DFT results

We ran MACE-MPA-0 (machine-learned potential) on tetragonal Mn<sub>2</sub>CoNi<sub>9</sub> (space group P4/mmm) (remark: without LO-TO splitting) and found that its highest Γ-point phonon frequency is 263 cm-1.

We ran DFT-PBEsol on NbCu (space group P4/nmm) (remark: without LO-TO splitting) and found that its highest Γ-point phonon frequency is 216 cm-1.

We ran MACE-MPA-0 (machine-learned potential) on monoclinic CsRbAgBi (space group P2<sub>1</sub>/m) (remark: without LO-TO splitting) and found that its highest Γ-point phonon frequency is 158 cm-1.

When orthorhombic LaY<sub>2</sub>O<sub>4</sub> (space group Cmcm) is calculated with DFT-PBEsol (remark: without LO-TO splitting), the highest Γ-point phonon frequency is 501 cm-1.

We ran DFT-r2SCAN on AlB2-type niobium diboride (space group P6/mmm) (remark: without LO-TO splitting) and found that its highest Γ-point phonon frequency is 797 cm-1.

When rhombohedral Sc<sub>4</sub>CoAu<sub>2</sub>Ga (space group R-3m) is calculated with DFT-PBEsol (remark: without LO-TO splitting), the highest Γ-point phonon frequency is 244 cm-1.

We ran MACE-MPA-0 (machine-learned potential) on orthorhombic Fe<sub>2</sub>Ru<sub>5</sub>Si (space group Pbam) (remark: not the ground state; without LO-TO splitting) and found that its highest Γ-point phonon frequency is 351 cm-1.

We ran DFT-PBEsol on cubic PuRh<sub>3</sub> (space group Pm-3m) (remark: without LO-TO splitting) and found that its highest Γ-point phonon frequency is 178 cm-1.

We ran BEEF-vdW on hexagonal CaPdO<sub>3</sub> (space group P6<sub>3</sub>/mmc) (remark: without LO-TO splitting) and found that its highest Γ-point phonon frequency is 611 cm-1.

When SrMoSe3 (space group Pm-3m) is calculated with PET-MAD-S 1.6 (machine-learned potential) (remark: without LO-TO splitting), the highest Γ-point phonon frequency is 245 cm-1.

We ran DFT-PBEsol on cubic Ni<sub>11</sub>Si<sub>5</sub> (space group Pm-3m) (remark: without LO-TO splitting) and found that its highest Γ-point phonon frequency is 394 cm-1.

We ran DFT-PBEsol on BaRu2GeP (space group I4mm) (remark: without LO-TO splitting) and found that its highest Γ-point phonon frequency is 379 cm-1.